{"compound": "tetragonal CsCdBr2Cl", "space_group": "P4/mmm", "system": "temperature: 600, bands: hse06, doping: 21", "method": "Boltzmann transport at a constant relaxation time (r²SCAN's bands fitted to HSE06's, with spin-orbit coupling)", "maximum p-type power factor at 600 K (τ = 10 fs) [μW/(cm K²)]": 34.0, "doping-optimized p-type power factor along the most favorable axis at 600 K for a 10 fs scattering time [μW/(cm K²)]": 46.3, "peak σS² along the most favourable axis relative to σS² along the least favourable axis at equal p-type doping (600 K)": 4.1}